First-principles data

Ca2Au3Si in Pmm2 was studied in DFT-r2SCAN, where its interband ε2 at 3 eV equals 7.2 and its interband ε2 at 5 eV equals 5.4.
Ag6Zn2Ga3 in R-3m was studied in DFT-r2SCAN, where its interband ε2 at 0.5 eV equals 119, its interband ε2 at 0.75 eV equals 77, its interband ε2 at 1 eV equals 51, its interband ε2 at 1.25 eV equals 33, its interband ε2 at 1.5 eV equals 17 and its interband ε2 at 2 eV equals 11.
Within DFT-r2SCAN, A15 V3Ga is found to have an interband ε2 at 3 eV of 20 and an interband ε2 at 5 eV of 10.
ZrNiRhGa in I-4m2 was studied in DFT-r2SCAN, where its interband ε2 at 0.5 eV equals 48, its interband ε2 at 0.75 eV equals 31, its interband ε2 at 1 eV equals 25, its interband ε2 at 1.25 eV equals 24, its interband ε2 at 1.5 eV equals 24 and its interband ε2 at 2 eV equals 28.
MnRu3 in P63/mmc was studied in DFT-r2SCAN, where its interband ε2 at 0.5 eV equals 72, its interband ε2 at 0.75 eV equals 55, its interband ε2 at 1 eV equals 52, its interband ε2 at 1.25 eV equals 49, its interband ε2 at 1.5 eV equals 52 and its interband ε2 at 2 eV equals 50.
Within DFT-r2SCAN, ScIrH3 in Cmcm is found to have an interband ε2 at 0.5 eV of 2.5, an interband ε2 at 0.75 eV of 2.1, an interband ε2 at 1 eV of 4.6, an interband ε2 at 1.25 eV of 2.9, an interband ε2 at 1.5 eV of 2.2 and an interband ε2 at 2 eV of 3.1.
Ba3AuN in P2_1/m was studied in r2SCAN+rVV10, where its interband ε2 at 0.5 eV equals 34, its interband ε2 at 0.75 eV equals 19, its interband ε2 at 1 eV equals 11, its interband ε2 at 1.25 eV equals 8.8, its interband ε2 at 1.5 eV equals 8.0 and its interband ε2 at 2 eV equals 7.1.
Y2NbIr3 in P6_3/mmc was studied in DFT-r2SCAN, where its interband ε2 at 0.5 eV equals 77, its interband ε2 at 0.75 eV equals 30, its interband ε2 at 1 eV equals 22, its interband ε2 at 1.25 eV equals 24, its interband ε2 at 1.5 eV equals 24 and its interband ε2 at 2 eV equals 22.